At the DFT (r2SCAN) level, a near-interface Ga dangling bond with three N back-bonds at SiO2 on both polar faces of Al0.25Ga0.75N (0.6 Å into the Al0.25Ga0.75N from interface 1, the metal face, (0001), of Al0.25Ga0.75N against SiO2, total charge 0, reaction: among the atoms of Ga-H + HF, a step that breaks Ga-H and O-H and forms Al-F, Ga-O, Ga-O and H-H) (remark: one path at one site in one model; a more direct path may be much lower; may include a change elsewhere in the stack; more than one step, with one saddle converged; only H's modes are counted, with one too many at the saddle; not checked against measurements) shows a ZPE correction to Ea,fwd with ordinary hydrogen (protium) of -0.114 eV, a zero-point energy of the transition state minus that of the reactant state, with deuterium of -0.081 eV, a zero-point vibrational energy correction to the reverse activation barrier, ordinary hydrogen (¹H) of -0.032 eV, a zero-point energy correction to the reverse barrier for deuterium of -0.023 eV, a ZPE(final state) − ZPE(initial state), H isotope of -0.082 eV and a difference in zero-point energy between products and reactants, with deuterium of -0.058 eV.
According to r²SCAN molecular dynamics, a PKA on the B sublattice of BN (hexagonal BN structure, bonded to 3 N, 192-atom cell at 0 K, at r2SCAN+rVV10's lattice, kicked along [-0.54 -0.46 1 0.4], 43° from pointing at a bonded neighbour, on a line that passes 0.8 Å from the B atom 5.0 Å ahead) has a peak kinetic energy of any non-PKA atom (32.6 eV recoil) of 3.0 eV and a peak kinetic energy of any non-PKA atom (35.7 eV recoil) of 3.6 eV.
At the r²SCAN on HSE06 geometries level, Mn on Ga's site next to P on N's site in wurtzite GaN in P63mc (charge 0, spin 2, about C3v symmetry, nucleus: Ga with 4 N at 1.93 to 1.98 Å, 2.86 Å from the atom with the most spin, mean of 3 alike) (remark: the isotropic part lacks core polarization; in a test radical the isotropic part was over 25% off the all-electron value) shows a ⁶⁹Ga isotropic hyperfine coupling of 7.43 MHz and an anisotropic part (A∥ − a_iso)/2 of the ⁶⁹Ga hyperfine interaction of 0.63 MHz.
According to optB88-vdW//rev-vdW-DF2, CH2CH_ads → C2H2_ads + H_ads on aluminum-terminated Ni2Al3(10-11) (remark: not checked against measurements) has a ΔrE for separately adsorbed species of -0.43 eV.
At the r²SCAN ΔSCF on r²SCAN+rVV10 geometries level, a surface Zn atom (bonded to H and 3 O; 1.4 Å below the adsorbate-free surface's top heavy atom) beside intact adsorbed trisilylamine on hydroxyl-terminated wurtzite ZnO(0001) with bridging OH at a surface density of 5.6 nm⁻² (coverage 0.92 per nm²) (remark: its lab check passed, but had no case like this; the slab has an unscreened polarization field; at best metastable, as a reacted form is lower; a bond of the surface opens) shows a final-state term of ΔEB(Zn 2p3/2) relative to the substrate peak of -0.19 eV.
At the hybrid DFT (HSE06) level, an O vacancy with added N near the SiO2/Si(001) interface (model 3) (0.4 Å into the amorphous SiO2 from interface 1) (remark: one site in one model; the defect moves or rebonds away from this site; its rebonding leaves an atom further out short of a bond; not checked against measurements) shows a binding energy Eb referenced to an isolated N atom, positive for a bound state, with the defect charge unchanged at 0 of 6.22 eV and a N binding energy with respect to the isolated atom, Fermi energy at the conduction-band edge of Si (positive if binding is favourable) of 6.22 eV.
At the r²SCAN on HSE06 geometries level, the C_O–Cl_O complex in m-ZrO2 (charge 0, spin 1/2, on the O site with 4 Zr at a mean 2.21 Å and the O site with 3 Zr at a mean 2.09 Å, about C1 symmetry, nucleus: Zr with 6 O at 2.03 to 2.22 Å and 1 Cl at 2.44 Å, 4.71 Å from the atom with the most spin) (remark: this charge is never the stable one; the isotropic part is numerically unsure by about 3 MHz; the isotropic part lacks core polarization; in a test radical the isotropic part was over 25% off the all-electron value) shows a ⁹¹Zr isotropic hyperfine coupling constant of -12.9 MHz.
At the harmonic transition-state theory on RPBE//rev-vdW-DF2 level, the reaction AlI3* → AlI2* + I* on Al-terminated Al3Ti(110) precovered with 3.6 CH3CH(CH3)O per nm² (1.4 nm² cell) (remark: the saddle has no imaginary mode on a rigid slab; the layer rearranges into a higher form than its reference, and a lower one may exist; any barrier to entering the layer is left out; may be too fast, as any rise to the separated fragments isn't counted) shows a log10 of the reactive sticking probability at 300 °C, assuming no blocking by the layer of -21.0.
According to HISS, a single F-for-O substitution in an amorphous oxide with cation composition In:Ga:Zn = 1:1:2 (at an O site originally bonded to Ga at 1.82 Å, Zn at 1.96 Å, Zn at 1.97 Å) (remark: a learned potential made the glass; not checked against measurements; one site in one model; includes a lasting rearrangement of the glass) has a transition level ε(+1/-1) measured down from the CBM of -0.70 eV.
At the HSE06 on r²SCAN geometries level, an O atom (bonded to 2 In and 1 Zn; 2.43 Å from the defect) at interstitial H (charge -1; as H on metal; nearest metals Zn at 1.6 Å, Zn at 1.9 Å, In at 2.2 Å, Zn at 3.0 Å and In at 3.4 Å) in indium zinc oxide (amorphous, 1 In per 2 Zn) (remark: such values missed their lab check; a learned potential made the glass; usually not the lowest form at this charge) shows a ¹⁷O QCC (C_Q) of 4.91 MHz.
At the DFT (r2SCAN) level, Li on Zn's site next to N on Se's site in zinc-blende ZnSe in F-43m (in its lowest form at each charge) (remark: the pair may not be bound; not checked against measurements) shows a min eig(Pij), elastic dipole tensor, q = -2, EF − E_VBM = 0 (positive for expansion) of -11.2 eV, a P2 (principal elastic dipole components ordered P1 ≤ P2 ≤ P3, positive = expansive), q = -2, EF = E_VBM of -11.2 eV and a most positive principal value of the elastic dipole tensor for charge state -2, Fermi level pinned at the VBM (positive for an expansive defect) of -9.7 eV.
At the PBE0-D3(BJ)/SMD//B3LYP-D4 level, the aqueous cleavage of the Si-Ge bond of SiH2(GeH3)-GeH3 (a cluster model of SiGe) by water (4 further explicit waters, in pure water, direct path with no adduct) (remark: this method missed its lab check; ωB97M-V's barriers for Ge and SiGe are far above those from measured etch rates) shows a Δ‡G at 25 °C (greatest increase from the reactants or any preceding local minimum) of 123.9 kJ/mol and a base-10 logarithm of the per-bond Eyring rate (s⁻¹) in neat water at 25 °C of -8.9.
According to HSE06 on r²SCAN geometries, a Zn atom (bonded to 4 O; 3.42 Å from the defect) at interstitial H (charge -1; as a hydroxyl; nearest metals Ga at 2.4 Å, In at 2.6 Å, In at 2.7 Å, In at 2.7 Å and In at 3.2 Å) in amorphous phase of In-Ga-Zn-O with 10:1:1 cation stoichiometry (remark: such values missed their lab check; a learned potential made the glass; metals trap two of the electrons, and in HSE06 such forms are almost never as stable as charge +1; includes a lasting rearrangement of the glass) has a QCC C_Q for Zn-67 of 39.8 MHz.
According to DFT (PBEsol), the band of the symmetric C-H stretch of CH3 bonded to C (one mode per cell) at the reacting site after the step Ru(EtCp)2 → C14H17Ru* + H* (Ru(EtCp)2 dissociates at a C-H bond of an ethyl's CH3) on bare Ir(111) (1.0 nm² cell) (remark: the product may have lower forms) has an average length of the stretching bonds of 1.104 Å.
According to HSE06 (partly with r²SCAN force constants) + T-matrix and Boltzmann transport, Mg on Ga's site in alpha-Ga2O3 in R-3c (charge +1, no free-carrier scattering, 1e20 defects/cm³, 300 K, relaxation-time approximation) (remark: the same calculation in r2SCAN missed its lab check on dopants that give free carriers; the defect's scattering is probably a little low) has a cut-off frequency below which phonon modes account for 50% of the lattice heat conduction of 2.4 THz and a phonon MFP at 50% thermal conductivity accumulation of 55 nm.
According to HISS, the Si_C–V_C complex in 4H-SiC (on the quasi-cubic site of C and the quasi-cubic site of C, net spin 1 μB at charge -1 and 0 μB at charge -2) (remark: the same atoms are lower as another defect; it has rearranged away from the named sites; the carrier changes its orbital on the way; one vibration describes it poorly; such barriers missed their lab check, and real ones can be far lower) has a classical electron-capture energy barrier from the crossing of the configuration-coordinate curves, initial charge -1 of 0.19 eV and a Marcus-theory energy barrier to electron capture, initial charge -1 of 0.01 eV.
At the r²SCAN+rVV10 level, one He atom on free-standing monolayer 1H-MoS2 with a vacancy of one Mo and three of its S neighbours (cut from the upper face) (at the transition state for passing through) (remark: the defect has reconstructed, with an atom moved to another site) shows an elevation above the sheet's mid-plane of -0.42 Å, an in-plane distance from the defect centre of 0.22 Å, a He Bader charge of -0.06 e, a nearest-neighbor distance from guest He to sheet S of 2.24 Å, a nearest-neighbor distance from guest He to sheet Mo of 3.06 Å and an opening enlargement, mean lateral displacement of the nearest S atoms away from the guest of 0.26 Å.
At the hybrid DFT (HSE06) level, oxygen interstitial close to the amorphous ZrO2/amorphous Al2O3 interface (4.4 Å into the amorphous ZrO2 from interface 2, bonded to 2 O + 1 Zr at charge +2, bonded to 3 Zr at charge -2) (remark: one site in one model; the glass itself may hold the carrier; this method missed its lab check; includes rebonding) shows a Franck–Condon (vertical) transition level from charge +2 to +1, above Ev of a-ZrO2 of 4.65 eV, a relaxation energy after the vertical transition from charge +2 to +1 of 4.24 eV and an offset ΔQ of the potential energy minima in the configuration coordinate diagram, +2/+1 of 7.9 amu^½ Å.
According to LAK on r²SCAN geometries, an O atom (bonded to 3 Ga; 2.99 Å from the defect) at an O vacancy holding two H (charge +2; as one H on metal and a hydroxyl; the missing O was bonded to 3 Ga; nearest metals Ga at 1.8 Å, Ga at 1.8 Å, Ga at 2.5 Å, Ga at 3.3 Å and Ga at 3.4 Å) in gallium zinc oxide (amorphous, 5 Ga per 1 Zn) (remark: such values missed their lab check; a learned potential made the glass) has a ¹⁷O QCC (C_Q) of 5.84 MHz.
At the r²SCAN+rVV10 level, a 3-atom niobium cluster supported on β-Si3N4(10-10) bearing 4.5 NH2 and 4.5 NH per square nanometre (lowest flat-lying form) (remark: the flat form isn't level) shows a r_min(Nb-Nb) within the cluster of 2.33 Å, a closest contact with a surface N atom of 2.21 Å, a net atomic charge summed over the cluster, Bader method of 0.96 e, a net spin magnetisation of the cluster by Hirshfeld partitioning of 0.9 μ_B and an adhesion energy relative to the free cluster frozen in its supported geometry (positive = bound) of 3.66 eV.
According to DFT (r2SCAN), Fd-3m Ge_(1−x)O_x with x = 1.56% (6.8×10²⁰ substitutional O atoms per cm³) (periodic array of neutral dopants, at the undoped r2SCAN lattice, site symmetry mm2, no spin-orbit coupling, conduction band edge taken at L) (remark: not checked against measurements; another form is close in energy, and other methods may prefer it; its carriers are neither clearly free nor bound; the valence band edge is ill-defined) has a calculated center of gravity of the in-gap impurity band relative to the valence-band maximum of 0.12 eV, a calculated bottom of the impurity band in the band gap, measured from the valence band maximum of -0.17 eV, a calculated upper limit of the impurity-induced band of gap states above the valence band maximum (VBM) of 0.42 eV, an in-gap impurity band (IB) occupancy of 3 %, an O site-projected character of the impurity band (IB) within the bandgap of 3 % and a degree of localisation of the in-gap impurity band on the atoms neighbouring O of 36 %.
At the PBEsol on rescaled r²SCAN geometries level, B_i in Ta in Im-3m (under 1 bar each of B2H6 and H2, if no compound forms) (remark: the same calculation in r2SCAN missed its lab check on heats of solution; beyond the dilute limit, so only a formal value) shows a log10 of the boron solubility (atoms per host atom) at 100 °C of 4.3, a log10 of the boron solubility (atoms per host atom) at 400 °C of 4.8 and a log10 of the boron solubility (atoms per host atom) at 800 °C of 5.2.
At the r²SCAN+rVV10 level, the reaction HBr(g) → Br(surface) + 1/2 H2(g) on Br-adsorbed Ru(10-10) (θ = 13.1 Br/nm², initially adsorbate-free surface) (0.92 nm² cell) (remark: this method missed its lab check; a rebuilt layer, which a real surface needn't reach; r2SCAN+rVV10's magnetism here may be an artefact) shows a ΔEr averaged over coverage from 0 to this value of -1.13 eV.
At the HSE06 ΔSCF on r²SCAN geometries level, a Zn atom (neighbours O at 1.92, 1.93, 1.98 and 2.08 Å; nearest metal In at 2.90 Å; 2.21 Å from the defect) at an O vacancy (charge +2; the missing O was bonded to 1 In and 2 Zn; nearest metals Zn at 2.2 Å, In at 2.2 Å, Zn at 2.2 Å, Zn at 2.5 Å and Zn at 2.8 Å) in indium zinc oxide (amorphous, 1 In per 3 Zn) (remark: not checked against measurements; a learned potential made the glass; without the cell's charged background, about 0.2 eV higher per unit of positive charge) shows a Zn 2p core-level shift (CLS) from the mean Zn binding energy in the pristine film of 0.11 eV.
According to PBEsol on HSE06 geometries, Au on Ga's site in zinc-blende GaAs in F-43m (charge 0, spin 1, about C3v symmetry, nucleus: As with 3 Ga at 2.43 to 2.46 Å and 1 Au at 2.53 Å, 2.53 Å from the atom with the most spin, mean of 3 alike) (remark: the ground state is unsure; sensitive to the k-mesh; rough, as it's sensitive to the k-mesh) has a ⁷⁵As nuclear quadrupole coupling constant of 22.4 MHz.
According to HSE06-D3(BJ)//r²SCAN+rVV10, the etch step (*C)3CH + HCl(g) → (*C)3CCl + H2(g) (HCl replacing H) on diamond(111) bearing one H atom on each of its top C atoms (0.88 nm² cell) (remark: its k-points omit Γ, so the gap may be too wide; the saddle may be that of another motion) has a calculated band gap of the thin slab at the transition state, including surface states of 1.35 eV.
At the r²SCAN+rVV10 level, polar Pca2₁ ZrO2 with cation-site fractions of 12.5% Sc and 6.25% W (stress-free, one quasi-random Zr26Sc4W2O64 cell, uniform polarization reversal with the polar and spacer layers swapping roles) (remark: not checked against measurements; another path to the same state is lower) shows a ΔEsw (switching barrier) of 66.3 meV per formula unit.
According to r²SCAN on HSE06 geometries, the F_O–W_Hf complex in ordered Hf0.5Zr0.5O2 in Pc (polar orthorhombic phase, Hf and Zr in alternate (001) planes, charge 0, spin 3/2, on the O site with 2 Hf and 1 Zr at a mean 2.11 Å, about C1 symmetry, nucleus: Zr with 7 O at 2.04 to 2.25 Å, 3.35 Å from the atom with the most spin) has a N↑ − N↓ in the atom's Voronoi cell of 0.012 electrons.
According to PBEsol on rescaled r²SCAN geometries, a free-standing 0.65 nm diameter [0001] nanowire of Re in P63/mmc (10 atoms per repeat, 300 K, current along the wire) (remark: not checked against measurements) has a ballistic electrical conductance for a chemical potential shift of -0.2 eV of 7.49 G₀, a ballistic electrical conductance for a chemical potential shift of -0.1 eV of 6.61 G₀, a ballistic electrical conductance for a chemical potential shift of +0.1 eV of 6.00 G₀ and a ballistic electrical conductance for a chemical potential shift of +0.2 eV of 6.05 G₀.
According to r²SCAN+rVV10, SiMe3(NMe2) adsorbed on hydroxylated MgO(111), with 13.1 bridging OH per nm² (coverage 1.09 per nm², intact) has a net atoms-in-molecules (Bader) charge on the adsorbate of 0.01 e and an E_vac(after adsorption) − E_vac(before adsorption) of -0.04 eV.
At the DFT (r2SCAN) level, interstitial N near the interface of SiO2 on Si3N4 (1.1 Å into the amorphous SiO2 from interface 2, bonded to 1 N + 1 Si at charge +1, bonded to 3 Si at charge -3) (remark: one site in one model; a metastable level in HSE06; includes a wider rearrangement of the stack; the defect moves or rebonds away from this site; not converged with the cell's size; an unsure charge correction; the same calculation in HSE06 missed its lab check) shows an Et − Ev (-2/-3), a-Si3N4 of 1.65 eV.
According to harmonic transition-state theory on RPBE//rev-vdW-DF2, the reaction Ti(N(CH3)2)Cp(NH)* + H* → TiCp(NH)* + HN(CH3)2* on N/Ti-terminated TiN(100) (remark: the saddle is only one stage's, and another may be higher; DFT didn't follow the whole path) has a log10 of the forward rate coefficient in s⁻¹ per surface site at 200 °C, for unit coverages of the reactants of -2.7, a log10 of the forward rate coefficient in s⁻¹ per surface site at 300 °C, for unit coverages of the reactants of 0.0, a log10 of the forward rate coefficient in s⁻¹ per surface site at 400 °C, for unit coverages of the reactants of 2.0 and a log10 of the reverse rate coefficient in s⁻¹ per surface site at 300 °C, for unit coverages of the reacting species of 2.1.